Computed values

α-cristobalite SiO2(101) with 4.9 single silanols per nm², band of the antisymmetric deformation of CH3 bonded to Si (6 modes per cell) at the reacting site before the step O-SiMe3* + Al2Me6 → O-Al2Me5* + SiMe4 (earlier: SiMe3(NMe2) binds at O-H and loses NMe2 as HNMe2), 1.6 nm² cell
functional: GGA-PBEsol
remark: not checked against measurements; rough, from few k-points
sum of the two in-plane components of the infrared intensity per cell: 6.3 km/mol